First-principles data

When C15 LaPt₂ is calculated with r²SCAN, the E_form is -1.16 eV per atom.
When CrS (space group C2/c) is calculated with HSE06+D3 (remark: D3 may have made this false), the E_form is -1.22 eV per atom. Experimentally, it has a formation enthalpy of -155.6 kJ/mol (monoclinic, 298 K).